DFT results

## bare rutile-phase SnO2(110) slab, ligand transfer O* + COF2 → O-COF* + F*, which hands F to a top Sn atom (originally bonded to 5 O), in-plane supercell area: 1.29 nm2
r2SCAN+rVV10 results
remark: sensitive to the slab's thickness
zero-point correction to the adsorption energy before reaction: 0.07 eV
zero-point correction to the reaction energy (from the separated reactants to the product): 0.06 eV

## one nitrogen atom introduced into the amorphous Ru37Ta37N26 structure, averaged over cells, tunneling neglected
RPBE + harmonic transition-state theory on rescaled r2SCAN geometries and vibrations results
remark: not checked against measurements; exchange with the host's own atoms wasn't searched, and may be easier; for H in metallic glasses such barriers are mostly above the measured ones; a learned potential made the glass; may be off by several orders of magnitude
log10 of the diffusivity in m²/s (25 °C): -40.3
log10 of the diffusivity in m²/s (100 °C): -33.5
log10 of the diffusivity in m²/s (400 °C): -21.5

## cubic cadmium(II) telluride, indium–chlorine complex (In_Cd–Cl_Te), charge 0, C3v symmetry, local vibrational mode: the only one, 2-fold degenerate
PBEsol at r2SCAN's lattice results
remark: may lie within the host's longitudinal optical band
harmonic wavenumber (64-site cell, one k-point): 154 cm-1

## aminated monoclinic HfO2(001), with 3.8 bridging NH2 and 3.8 bridging OH per nm², surface Hf atom (bonded to 6 O, and to O of the adsorbate; 1.6 Å below the adsorbate-free surface's top heavy atom) beside reacted H2O (split into OH (on Hf) and H (on N)), coverage 0.95 per nm²
PBEsol ΔSCF on r2SCAN+rVV10 geometries results
remark: its lab check passed, but had no case like this; the surface is metastable, as it has a lower form; other products may be lower; less sure for a transition metal in a compound
core-level Hf 4f7/2 binding-energy shift (relative to the substrate's own line): 0.13 eV

## nitrogen adatom on CHC-precovered iridium (211) (3.7 × 10¹⁴ CHC per cm²), periodic surface cell of 1.09 square nanometres
rev-vdW-DF2 results
remark: the search may have missed a lower arrangement of the layer
net Bader charge on the adsorbate: -0.77 e
work function change on adsorption: 0.00 eV
highest harmonic wavenumber of the adsorbate: 559 cm-1

## hydroxylated α-cristobalite SiO2(101) (single silanols, 4.9 OH/nm²), C atom (in C4H9O2Sb; bonded to 3 H and C; one of 2 alike) of the adsorbed product of the step O-Sb(OEt)2* + H → O-Sb(OEt)(OCHMe)* + H2 (earlier: Sb(OEt)3 binds at O-H and loses OEt as EtOH), θ = 0.61 nm⁻²
HSE06 ΔSCF on r2SCAN+rVV10 geometries results
remark: not checked against measurements; the product may have lower forms; less sure, as electrons probably drifted into a level that the hole pulls down
core-level C 1s binding-energy shift (relative to C bonded to 3 H and C in gaseous Sb(OEt)3): -0.26 eV

## Mg6 cluster on Mo(110), most stable configuration found, no reaction with the surface
r2SCAN+rVV10 results
remark: this method missed its lab check; a larger cell may hold a lower, longer shape
binding energy per atom against isolated adatoms (positive if bound): 0.13 eV
energy to detach one atom as an isolated adatom: 0.22 eV
energy per atom relative to the bulk metal: -0.63 eV
binding energy per atom against free atoms (positive if bound): 2.45 eV
energy to split into adsorbed clusters of 4 and 2 atoms: 0.36 eV
energy to split into adsorbed clusters of 3 and 3 atoms: 0.35 eV

## reaction Ni(EtCp)2(g) + 1/2 Si2H6(g) → NiSi(s) + 2 cyclo[C(CHCH3)CHCHCHCH](g) + 5/2 H2(g)
RPBE//rev-vdW-DF2 results
remark: this method missed its lab check, putting depositions too far uphill
electronic reaction energy: 0.06 eV
reaction free energy with each gas at 1 bar (200 °C): -2.12 eV
reaction free energy with each gas at 1 bar (300 °C): -2.50 eV
reaction free energy with each gas at 1 bar (400 °C): -2.89 eV